DFT results

DFT-r2SCAN gives a carbon self-interstitial in C (space group Fd-3m) (charge +1, D2 but nearly D2d symmetry, atom: the defect's C, with 3 C as neighbours) an on-site force constant (stiffest axis, with all other atoms held) of 94.2 eV/Å², an on-site force constant (middle axis, with all other atoms held) of 61.2 eV/Å² and an on-site force constant (softest axis, with all other atoms held) of 17.0 eV/Å². DFT-r2SCAN gives a complex of the aluminum vacancy and hydrogen in an interstitial position in theta-Al2O3 (charge -1, Cs symmetry, atom: the defect's H, with 1 O as neighbours) an on-site force constant (stiffest axis, with all other atoms held) of 46.2 eV/Å², an on-site force constant (middle axis, with all other atoms held) of 2.92 eV/Å², an on-site force constant (softest axis, with all other atoms held) of 1.66 eV/Å² and a harmonic zero-point energy with H less that with D of 89 meV. DFT-r2SCAN predicts that a complex of substitutional beryllium on the silicon site and oxygen in an interstitial position in 4H-SiC (4H polytype, charge 0, Cs symmetry, atom: the defect's Be, with 1 O and 2 C as neighbours) has an on-site force constant (stiffest axis, with all other atoms held) of 28.1 eV/Å², an on-site force constant (middle axis, with all other atoms held) of 20.5 eV/Å² and an on-site force constant (softest axis, with all other atoms held) of 5.76 eV/Å². DFT-r2SCAN predicts that a complex of substitutional boron on the gallium site and substitutional manganese on the gallium site in wurtzite GaN (space group P63mc) (charge -1, C1 symmetry, atom: the defect's B, with 4 N as neighbours) has an on-site force constant (stiffest axis, with all other atoms held) of 19.5 eV/Å², an on-site force constant (middle axis, with all other atoms held) of 14.6 eV/Å² and an on-site force constant (softest axis, with all other atoms held) of 13.7 eV/Å².